vdW-DF3-opt1 gives GeIn4STe6 in P-3m1 an electronic density of states near the Fermi level (within about 0.4 eV) of 0.372 states/eV per atom. LDA predicts that MnFe3 in Pmma (remark: doubtful: it includes the strain energy of another functional's geometry) has an energy difference ΔE with respect to the Fm3̄m ordered configuration of -10.15 meV atom⁻¹. HSE06 predicts that PbCd2ZnSe4 in P1 has a calculated energy band gap of 1.61 eV. r²SCAN predicts that Cd1 Cu2 Se4 Ti1 in No. 42 has a calculated energy band gap of 0.72 eV. PBEsol predicts that Co5 Cu1 Ti6 in No. 65 (-1% equibiaxial strain in (100)) has a cell length a of 4.214 angstrom, a unit-cell edge length b of 12.38 angstrom, a unit-cell edge length c of 5.879 angstrom, a crystal density of 6.987 g/cc, a nearest-neighbor distance averaged over all atoms of 2.519 angstrom and a minimum first-shell coordination distance d_min of Ti of 2.507 angstrom. PET-OMat-S (machine-learned potential) predicts that Co1 Hf2 Rh1 in No. 123 has a ΔEf of -0.62 eV per atom. r²SCAN gives Cu9 Se8 in No. 225 a calculated energy band gap of 0.00 eV. HSE12s gives chlorine in No. 61 (under an applied pressure of 2 GPa) a CBM effective mass of 2.34 m_e.